First-principles data

1. Ba2LaSnS5 in Cmc21, 119Sn Mössbauer effect: r2SCAN+rVV10 Sn isomer shift δ (vs. CaSnO3 or SnO2) 2.48 mm/s, QS(Sn) -1.54 mm/s, main component V_zz of the EFG tensor at Sn 16.7 ×10²¹ V/m², η_Q(Sn) 0.84
2. CsAgBiBr5 in C2/c: r2SCAN+rVV10 main component V_zz of the EFG tensor at Cs 5.74 ×10²¹ V/m², η_Q(Cs) 0.90, Cs quadrupolar coupling constant C_Q (absolute value) 0.476 MHz, highest Cs NQR frequency 0.093 MHz, main component V_zz of the EFG tensor at Ag -3.80 ×10²¹ V/m², η_Q(Ag) 0.59
3. BiNiB3O7 in Aem2: r2SCAN+U formation energy per atom -2.2 eV/atom
4. SrCa2(PO4)2 in R-3m: DFT (r2SCAN) bandgap pressure coefficient α_P 33.8 meV/GPa, calculated V(dE_g/dV) -3.57 eV, calculated volume deformation potential of the minimum direct band gap -3.57 eV, modulus of hydrostatic compression 106 GPa